Computed values

O vacancy with added H near the amorphous HfO₂/amorphous InGaZn₄O₇ interface, in the amorphous HfO₂, 0.2 Å away from interface 1 | HSE (remark: one site in one model; the defect moves or rebonds away from this site; a lower structure may be missing; the passivant doesn't stay bonded at the defect; includes a wider rearrangement of the stack; not checked against measurements) | binding energy of H relative to a free H atom (positive if bound), Fermi level at the VBM of amorphous InGaZn₄O₇: 5.02 eV | H binding energy with E_F at midgap of a-InGaZn₄O₇ (free-atom reference, positive = bound): 3.79 eV | dissociation energy for release of a free H atom, E_F = E_CBM of a-InGaZn₄O₇: 2.55 eV
Si dangling bond (backed by three N) with added H near the interface of SiO2 on Si3N4, in the amorphous Si₃N₄, 6.8 Å away from interface 1 | HSE (remark: one site in one model; a lower structure may be missing; not checked against measurements) | binding energy of H relative to a free H atom (positive if bound), Fermi level at the VBM of amorphous Si₃N₄: 0.12 eV | H binding energy with E_F at midgap of a-Si₃N₄ (free-atom reference, positive = bound): 2.34 eV | dissociation energy for release of a free H atom, E_F = E_CBM of a-Si₃N₄: 2.60 eV
a C dangling bond (backed by three Si) with added H near the interface of SiO2 on the polar faces of 4H-SiC (model 2), 1.0 Å into the 4H-SiC from interface 2, the C face, (000-1), of 4H-SiC against SiO2 | r²SCAN (remark: one site in one model; a lower structure may be missing; the same calculation in HSE06 missed its lab check) | binding energy of H relative to a free H atom (positive if bound), charge state 0 before and after binding: 4.32 eV | hydrogen binding energy referenced to the isolated atom (ε_F = E_VBM of 4H-SiC, positive if favorable): 4.32 eV | H binding energy relative to the gas-phase atom (positive when bound, E_F midway between the VBM and CBM of 4H-SiC): 4.23 eV | H removal energy referenced to the free atom at E_F = E_v + E_g of 4H-SiC (positive if bound): 2.93 eV
Ge on In's site with added H near the interface of amorphous HfO2 on amorphous In3GaZn2O8, 3.3 Å into the amorphous In3GaZn2O8 from interface 1 | HSE (remark: one site in one model; not checked against measurements) | binding energy of H relative to a free H atom (positive if bound), charge state +1 before and after binding: 1.65 eV
Mg_Ga with added H near the a-HfO₂/a-InGa₃Zn₂O₈ interface, in the amorphous InGa₃Zn₂O₈, 2.9 Å away from interface 1 | r²SCAN (remark: one site in one model; not checked against measurements) | binding energy of H relative to a free H atom (positive if bound), charge state 0 before and after binding: 4.65 eV | binding energy of H relative to a free H atom (positive if bound), Fermi level at the VBM of amorphous InGa₃Zn₂O₈: 4.94 eV | H binding energy with E_F at midgap of a-InGa₃Zn₂O₈ (free-atom reference, positive = bound): 4.54 eV | dissociation energy for release of a free H atom, E_F = E_CBM of a-InGa₃Zn₂O₈: 3.68 eV
V_Ga decorated with H near the a-SiO₂/a-InGaZnO₄ interface, in the amorphous InGaZnO₄, 2.6 Å away from interface 1 | HISS (remark: one site in one model; not checked against measurements) | binding energy of H relative to a free H atom (positive if bound), charge state 0 before and after binding: 5.43 eV
an O vacancy with added H near the interface of amorphous Al2O3 on amorphous InGaZn4O7, 0.4 Å into the amorphous Al2O3 from interface 2 | HISS (remark: one site in one model; the passivant doesn't stay bonded at the defect; includes a wider rearrangement of the stack; not checked against measurements) | binding energy of H relative to a free H atom (positive if bound), charge state +1 before and after binding: 3.91 eV
Mg on In's site with added H near the interface of amorphous HfO2 on amorphous In2O3, 3.0 Å into the amorphous In2O3 from interface 1 | HISS (remark: one site in one model; includes a wider rearrangement of the stack; its depth differs with its charge; not checked against measurements) | binding energy of H relative to a free H atom (positive if bound), Fermi level at the VBM of amorphous In₂O₃: 6.91 eV | H binding energy with E_F at midgap of a-In₂O₃ (free-atom reference, positive = bound): 5.43 eV
an O vacancy with added H near the interface of amorphous Al2O3 on amorphous InGaZnO4, 5.1 Å into the amorphous Al2O3 from interface 1 | r²SCAN (remark: one site in one model; a nearby site is lower; a lower state of another sort isn't counted; a lower structure may be missing; the passivant doesn't stay bonded at the defect; not checked against measurements) | binding energy of H relative to a free H atom (positive if bound), Fermi level at the VBM of amorphous InGaZnO₄: 4.96 eV | H binding energy with E_F at midgap of a-InGaZnO₄ (free-atom reference, positive = bound): 4.20 eV | dissociation energy for release of a free H atom, E_F = E_CBM of a-InGaZnO₄: 3.45 eV
a regular Si-Si bond with added H near the interface of Si4O5N2 on Si(001), 1.0 Å into the Si from interface 1 | HISS (remark: one site in one model; the defect moves or rebonds away from this site; not checked against measurements) | binding energy of H relative to a free H atom (positive if bound), charge state 0 before and after binding: 1.51 eV | hydrogen binding energy referenced to the free atom for a Fermi level at the silicon conduction band edge (positive when bound): 1.51 eV
Cl on S's site with added H near the interface of amorphous HfO2 on monolayer MoS2, 1.3 Å from interface 1, on the MoS₂ monolayer side | HSE06+D3(BJ) (remark: one site in one model; a lower electronic state wasn't relaxed; includes a wider rearrangement of the stack; its depth differs with its charge; not checked against measurements) | binding energy (positive if bound) relative to a free H atom (Fermi level at the CBM of monolayer MoS2): 2.16 eV
O vacancy with added H near the amorphous Al₂O₃/amorphous InGa₃Zn₂O₈ interface, in the amorphous InGa₃Zn₂O₈, 0.3 Å away from interface 1 | HISS (remark: one site in one model; includes a wider rearrangement of the stack; a lower structure may be missing; the passivant doesn't stay bonded at the defect; its depth differs with its charge; not checked against measurements) | binding energy of H relative to a free H atom (positive if bound), charge state +2 before and after binding: -0.01 eV | binding energy of H relative to a free H atom (positive if bound), Fermi level at the VBM of amorphous InGa₃Zn₂O₈: 5.95 eV | H binding energy with E_F at midgap of a-InGa₃Zn₂O₈ (free-atom reference, positive = bound): 4.04 eV